Computed values

ordered ScTe₀.₅S₀.₅ in R3m
functional: DFT-HSE06
mean Fermi velocity: 3.387 10⁵ m/s
shear modulus (Hill average): 57.07 GPa
Young's modulus (Hill average): 140.9 GPa
elastic constant C11: 152.3 GPa
elastic constant C12: 44.73 GPa
elastic constant C13: 58.17 GPa

PdNiAuIn in Pmmm, -3% biaxial strain parallel to (001)
functional: AM05
remark: doubtful
mean Fermi velocity: 4.362 10⁵ m/s

ordered YIn₀.₅Ga₀.₅ in Amm2
functional: DFT (LDA)
remark: doubtful
mean Fermi velocity: 2.847 10⁵ m/s

Nb₂MoZn in P4/mmm
functional: AM05
remark: doubtful
mean Fermi velocity: 4.015 10⁵ m/s

MgAg2Zn in P4/mmm
functional: DFT-r2SCAN
remark: doubtful
mean Fermi velocity: 13.23 10⁵ m/s

In₂SnPb in I-4m2, -1% strain applied along the [010] axis
functional: DFT (LDA)
remark: doubtful
mean Fermi velocity: 10.09 10⁵ m/s

CaNiLiGa in R3m
functional: rSCAN
remark: doubtful
mean Fermi velocity: 4.701 10⁵ m/s

Sr₂MgCu in P4mm, same cell size and shape as Sr₂MgAg
functional: rVV10
remark: doubtful
mean Fermi velocity: 4.607 10⁵ m/s

Zr₂TiAu in P4/mmm, same cell size and shape as Zr₂TiCu
functional: DFT-HSE06
remark: doubtful
mean Fermi velocity: 3.103 10⁵ m/s

AgCuSn in I4mm
functional: DFT-r2SCAN
remark: doubtful
mean Fermi velocity: 10.88 10⁵ m/s

α-VIr in Cmmm, -0.5% uniaxial strain along [100]
functional: SG4
mean Fermi velocity: 2.705 10⁵ m/s
energy relative to the unstrained cell: 0.264 meV/atom
uniaxial stress, positive in tension: -1.434 GPa

WMoNi2 in Pm
functional: HSEsol
remark: doubtful
mean Fermi velocity: 4.035 10⁵ m/s

BaSrPtZn in R3m
functional: DFT (LDA)
remark: doubtful
mean Fermi velocity: 3.605 10⁵ m/s

LiCu3 in Pm-3m
functional: DFT-HSE06
remark: doubtful
mean Fermi velocity: 9.738 10⁵ m/s

Pt₂MgGa in P4/mmm
functional: DFT-PBEsol
remark: doubtful
mean Fermi velocity: 7.887 10⁵ m/s

La₂CuSi in Pmmm
functional: MS-B86bl
remark: doubtful
mean Fermi velocity: 3.445 10⁵ m/s